AgHS [Aem2] | HISS | computed band gap 3.3 eV
MgNb₂Rh₃ [#123] | PET-OMat-S (machine-learned potential) | incompressibility 158 GPa
Al₂AsSb [#160], ε_[0001] = +3%, uniaxial | r2SCAN meta-GGA | avg. transverse strain εT -0.570 %
SrCaPt2Ge6 [Amm2], on the lattice of BaSrPt2Ge6 | PBEsol+U | DOS within ~0.2 eV of EF 0.320 states/eV per atom